First-principles data

Within r2SCAN, orthorhombic indium niobium oxide (In2NbO5) (Cmm2) is found to have a formation energy of -2.1 eV/atom. orthorhombic PtIn2GeS5 (Cmcm) was studied in r²SCAN+rVV10, where its calculated least direct gap equals 0.36 eV. tetragonal Ag2ScSbO5 (I4/mmm) was studied in r²SCAN+rVV10, where its density equals 5.52 g/cm³, its energy above competing phases equals 284 meV/atom and its cohesive energy equals 4.58 eV/atom. Within r²SCAN+U, triclinic chromium vanadium oxide (CrV3O8) (P1) is found to have a largest atomic moment of 2.38 μB, a magnetisation of 0.50 T and a lead of parallel spins over the best other order of 10.4 meV per magnetic atom. hexagonal GdBrF (P6_3mc) was studied in r²SCAN+rVV10 fit to orders, where its magnon bandwidth by the fit to orders equals 51 meV, its Curie-Weiss temperature by the fit to orders equals 520 K and its mean-field ordering temperature by the fit to orders equals 520 K. Within r²SCAN+rVV10, triclinic indium niobium ruthenium sulfide (InNbRuS5) (P1) is found to have a formation energy of -0.8 eV/atom. NaCl-type calcium monotelluride was studied in r2SCAN, where its density equals 4.29 g/cm³, its energy above competing phases equals -1006 meV/atom and its cohesive energy equals 4.10 eV/atom. In the lab, it shows a density of 4.33 g/cm³ (B1) and a cohesive energy of 662 kJ/mol (heats of formation). In2O3 (P-4m2) was studied in r²SCAN+U, where its formation energy equals -1.5 eV/atom. Experimentally, In2O3 (Ia-3) has a formation enthalpy of -930.9 kJ/mol (298 K). Within PBEsol+DMFT at 600 K with a fixed double counting, paramagnetic, rhombohedral intermetallic V3Mn4Ga (R3) is found to have a paramagnet's gap by DMFT of 0.0 eV, a mass enhancement by DMFT of 2.20, an electronic heat capacity coefficient γ by DMFT, per formula unit of 58.0 mJ/(mol K²), a largest instantaneous local moment along one axis by DMFT of 2.66 μB and a paramagnet's largest lasting local moment along one axis by DMFT of 1.70 μB. monoclinic titanium tantalum carbide (TiTa3C) (P2_1/m) was studied in PBEsol, where its formation energy equals -0.4 eV/atom. Within r²SCAN+U, tetragonal SrLaFeReO6 (P4/mmm) is found to have a density of 7.54 g/cm³ and an energy above competing phases of 69 meV/atom. Within r2SCAN, a (01-12) slab of rhombohedral hafnium vanadium fluoride (HfVF6) (R-3) is found to have an ionization energy of 4.7 eV. monoclinic nickel rhodium silicide (Ni3RhSi4) (Pm) was studied in r2SCAN, where its shear modulus equals 85 GPa and its Young's modulus equals 221 GPa. monoclinic SiTeSe (P2_1/c) was studied in r²SCAN+rVV10, where its volume equals 30 Å³/atom. triclinic calcium aluminum tantalum sulfide (CaAl2TaS6) (P1) was studied in r2SCAN (remark: the magnetic order is undecided), where its largest atomic moment equals 0.31 μB, its magnetisation equals 0.01 T, its size of the spin polarisation at Fermi level equals 7 % and its lead of parallel spins over the best other order equals 0.0 meV per magnetic atom. Within r2SCAN, monoclinic intermetallic Fe6Zn (C2/m) is found to have a formation energy of 0.0 eV/atom. Within r2SCAN, orthorhombic intermetallic NbMnCo (Cmcm) is found to have a volume of 14 Å³/atom. zinc-blende CdS (F-43m) was studied in r2SCAN, where its bulk modulus equals 61 GPa. Experiment gives CdS (P63mc) a bulk modulus of 61.5 GPa. Within r2SCAN, tetragonal intermetallic Y5Pt2Bi (I4/mcm) is found to have a net magnetic moment of 0.0 μB/atom. Within r²SCAN+rVV10, HgCdGeSiP4 (I-4) is found to have a density of 5.18 g/cm³, an energy above competing phases of 7 meV/atom and a cohesive energy of 3.28 eV/atom. tetragonal niobium palladium carbide (Nb3Pd4C3) (P4/nmm) was studied in r2SCAN, where its volume equals 13 Å³/atom. tetragonal caesium uranate (I4/mmm) was studied in HSE06, where its volume equals 21 Å³/atom. Within r²SCAN+U, triclinic LiCa2CuNi6O16 (P1) is found to have a formation energy of -1.2 eV/atom. Within r2SCAN, Na3Os2Sb5 (R-3m) is found to have a formation energy of -0.1 eV/atom.